DFT results

Compound	Functional	Result
Σ9(114) grain boundary in Mo (structure 2) with S at interstitial site 2	PET-MAD (a learned potential)	segregation energy per defect -2.69 eV; grain boundary excess volume 0.602 Å
Σ7 twist (111) grain boundary in Cu with S in hole 3 and its tight atom taken out	PET-MAD (a learned potential)	segregation energy per defect -0.773 eV; specific grain-boundary energy 0.221 J/m^2; grain boundary excess volume 0.444 Å